lanthanum(III) sulfide (La2S3) (No. 62) by r²SCAN+rVV10 => largest longitudinal-mode acousto-optic figure of merit 11.14 10⁻¹⁵ s³/kg, max. Brillouin FOM (n⁷p²/ρv) 410.8 10⁻⁹ m² s/kg, mean refractive index change per unit pressure 11.52 10⁻³ per GPa, maximum stress-optic coefficient 10 per TPa
Zn5Se4S (R3m) by r²SCAN+rVV10 => largest longitudinal-mode acousto-optic figure of merit 4.81 10⁻¹⁵ s³/kg, max. Brillouin FOM (n⁷p²/ρv) 30.4 10⁻⁹ m² s/kg, mean refractive index change per unit pressure -2.00 10⁻³ per GPa, maximum stress-optic coefficient 21.3 per TPa
BaGa2SiS6 (P1) by r²SCAN+rVV10 => largest longitudinal-mode acousto-optic figure of merit 22.08 10⁻¹⁵ s³/kg, max. Brillouin FOM (n⁷p²/ρv) 831.1 10⁻⁹ m² s/kg, mean refractive index change per unit pressure 22.68 10⁻³ per GPa, maximum stress-optic coefficient 22.4 per TPa
GaZn2CuS4 (No. 121) by r²SCAN+rVV10 => largest longitudinal-mode acousto-optic figure of merit 5.63 10⁻¹⁵ s³/kg, max. Brillouin FOM (n⁷p²/ρv) 131 10⁻⁹ m² s/kg, mean refractive index change per unit pressure -1.36 10⁻³ per GPa, maximum stress-optic coefficient 23.7 per TPa
NaGeTaO5 (C2/c) by r²SCAN+rVV10 => largest longitudinal-mode acousto-optic figure of merit 2.82 10⁻¹⁵ s³/kg, max. Brillouin FOM (n⁷p²/ρv) 101.4 10⁻⁹ m² s/kg, mean refractive index change per unit pressure 2.87 10⁻³ per GPa, maximum stress-optic coefficient 11.15 per TPa
M'-YTaO4 (P2/c) by r²SCAN+rVV10 => largest longitudinal-mode acousto-optic figure of merit 1.03 10⁻¹⁵ s³/kg, max. Brillouin FOM (n⁷p²/ρv) 76.0 10⁻⁹ m² s/kg, mean refractive index change per unit pressure 1.93 10⁻³ per GPa, maximum stress-optic coefficient 4.33 per TPa
ZnCd3Se4 (No. 215) by r²SCAN+rVV10 => largest longitudinal-mode acousto-optic figure of merit 13.16 10⁻¹⁵ s³/kg, max. Brillouin FOM (n⁷p²/ρv) 9.0 10⁻⁹ m² s/kg, mean refractive index change per unit pressure -5.82 10⁻³ per GPa, maximum stress-optic coefficient 30.67 per TPa
Ta7InO19 (No. 188) by r²SCAN+rVV10 => largest longitudinal-mode acousto-optic figure of merit 3.56 10⁻¹⁵ s³/kg, max. Brillouin FOM (n⁷p²/ρv) 301 10⁻⁹ m² s/kg, mean refractive index change per unit pressure -1.38 10⁻³ per GPa, maximum stress-optic coefficient 23.48 per TPa
BaK2O2 (No. 164) by r²SCAN+rVV10 => largest longitudinal-mode acousto-optic figure of merit 1.80 10⁻¹⁵ s³/kg, max. Brillouin FOM (n⁷p²/ρv) 35.1 10⁻⁹ m² s/kg, mean refractive index change per unit pressure 3.67 10⁻³ per GPa, maximum stress-optic coefficient 14.24 per TPa
W3Ca2O8 (No. 8) by r²SCAN+rVV10 => largest longitudinal-mode acousto-optic figure of merit 4.88 10⁻¹⁵ s³/kg, max. Brillouin FOM (n⁷p²/ρv) 397 10⁻⁹ m² s/kg, mean refractive index change per unit pressure 2.72 10⁻³ per GPa, maximum stress-optic coefficient 9.48 per TPa
ZnLaPO (No. 129) by r²SCAN+rVV10 => largest longitudinal-mode acousto-optic figure of merit 7.85 10⁻¹⁵ s³/kg, max. Brillouin FOM (n⁷p²/ρv) 448.1 10⁻⁹ m² s/kg, mean refractive index change per unit pressure 5.05 10⁻³ per GPa, maximum stress-optic coefficient 13.8 per TPa
Y6TeO12 (No. 148) by r²SCAN+rVV10 => largest longitudinal-mode acousto-optic figure of merit 0.237 10⁻¹⁵ s³/kg, max. Brillouin FOM (n⁷p²/ρv) 21.5 10⁻⁹ m² s/kg, mean refractive index change per unit pressure 0.41 10⁻³ per GPa, maximum stress-optic coefficient 4.50 per TPa
HgCuSeI (No. 55) by r²SCAN+rVV10 => largest longitudinal-mode acousto-optic figure of merit 117.23 10⁻¹⁵ s³/kg, max. Brillouin FOM (n⁷p²/ρv) 2750.5 10⁻⁹ m² s/kg, mean refractive index change per unit pressure 30.51 10⁻³ per GPa, maximum stress-optic coefficient 60.4 per TPa
La3In5O12 (Ia-3d) by r²SCAN+rVV10 => largest longitudinal-mode acousto-optic figure of merit 0.61 10⁻¹⁵ s³/kg, max. Brillouin FOM (n⁷p²/ρv) 4.4 10⁻⁹ m² s/kg, mean refractive index change per unit pressure -0.64 10⁻³ per GPa, maximum stress-optic coefficient 4.95 per TPa
strontium metaniobate (SrNb2O6) (No. 15) by r²SCAN+rVV10 => largest longitudinal-mode acousto-optic figure of merit 4.18 10⁻¹⁵ s³/kg, max. Brillouin FOM (n⁷p²/ρv) 353.3 10⁻⁹ m² s/kg, mean refractive index change per unit pressure 4.90 10⁻³ per GPa, maximum stress-optic coefficient 10.9 per TPa
AlGa3P4 (No. 121) by r²SCAN+rVV10 => largest longitudinal-mode acousto-optic figure of merit 10.57 10⁻¹⁵ s³/kg, max. Brillouin FOM (n⁷p²/ρv) 13.6 10⁻⁹ m² s/kg, mean refractive index change per unit pressure -6.68 10⁻³ per GPa, maximum stress-optic coefficient 17.5 per TPa